Calculated properties

Compound; Space group; System; Functional; out-of-plane strain ε⊥ for the (0001) orientation [%]
SnGe2; P-3m1, #164; (0001) plane strained biaxially by -0.5%; r2SCAN meta-GGA; 0.198
GeSi2; P-3m1, #164; (0001) plane strained biaxially by -3%; r2SCAN meta-GGA; 1.216